Q: What does r2SCAN give for NbCo2Ir (space group Ama2)?
A: The magnetization M is 0.00 Bohr magnetons per atom.